First-principles data

We ran SCAN+rVV10 on intermetallic WCr₂ (space group I4/mmm) and found that its average DOS within approximately ±0.2 eV of the Fermi level is 0.562 states/eV per atom and its avg. Fermi velocity vF is 5.379 10⁵ m/s.

We ran DFT-PBEsol on the (100) surface of Y2AuSi2 (space group P4/mbm) (10.2 Å film) and found that its average DOS within approximately ±0.2 eV of the Fermi level is 0.535 states/eV per atom.

We ran OFR2 on the (001) surface of Y2Ta2C3 (space group C2/m) (16.3 Å film) and found that its average DOS within approximately ±0.2 eV of the Fermi level is 0.476 states/eV per atom.

We ran DFT (LDA) on the (110) surface plane of intermetallic MgAgBi (space group F-43m) (11.7 Å thick layer) and found that its average DOS within approximately ±0.2 eV of the Fermi level is 0.227 states/eV per atom.

We ran BLYP on the (11-20) surface plane of aluminum tin sulfide AlSnS₂ (space group R-3m) (6.9 Å thick layer) and found that its average DOS within approximately ±0.2 eV of the Fermi level is 0.216 states/eV per atom.

We ran HSE12s on the (0001) surface plane of intermetallic RhZn₂Ga (space group P6₃/mmc) (11.9 Å thick layer) and found that its average DOS within approximately ±0.2 eV of the Fermi level is 0.427 states/eV per atom.

When the (100) surface of Ni2AuIn2 (space group P4/mbm) (10.3 Å film) is calculated with DFT-r2SCAN, the average DOS within approximately ±0.2 eV of the Fermi level is 0.541 states/eV per atom.

When the (101) surface of Ba2La4Sb3O2 (space group I4/mmm) (9.7 Å film) is calculated with DFT-r2SCAN, the average DOS within approximately ±0.2 eV of the Fermi level is 0.648 states/eV per atom.

We ran r2SCAN+D4 on intermetallic Ag₄Al (space group I4/m) and found that its average DOS within approximately ±0.2 eV of the Fermi level is 0.270 states/eV per atom.

We ran DFT-HSE06 on the (100) surface of Sc2MnRh3 (space group Cmmm) (6.5 Å film) and found that its average DOS within approximately ±0.2 eV of the Fermi level is 0.325 states/eV per atom, its degree of spin polarisation around EF is -8.21 % and its maximum spin magnetic moment on a single atom is 4.532 μB.

When the (11-20) surface plane of intermetallic Ba₂NiCu (space group R3m) (4.3 Å thick layer) is calculated with HISS, the average DOS within approximately ±0.2 eV of the Fermi level is 0.780 states/eV per atom.

When the (001) surface plane of intermetallic Rh₅Pt₄ (space group I4/mmm) (7.7 Å thick layer) is calculated with MS1, the average DOS within approximately ±0.2 eV of the Fermi level is 1.571 states/eV per atom.

We ran vdW-DF3-opt2 on the scandium indium tin carbide Sc₄InSnC₂ (space group P-6m2) and found that its average DOS within approximately ±0.2 eV of the Fermi level is 0.451 states/eV per atom.

When the (001) surface plane of intermetallic YRh₂Zn₄ (space group P4₂/mnm) (10.3 Å thick layer) is calculated with DFT-HSE06, the average DOS within approximately ±0.2 eV of the Fermi level is 0.355 states/eV per atom.

When the (101) surface plane of intermetallic Ir₂Rh (space group P4/mmm) (10.5 Å thick layer) is calculated with DFT-r2SCAN, the average DOS within approximately ±0.2 eV of the Fermi level is 1.113 states/eV per atom.

We ran DFT-r2SCAN on intermetallic Hf₄RhCu (space group P4/mmm) and found that its average DOS within approximately ±0.2 eV of the Fermi level is 0.564 states/eV per atom.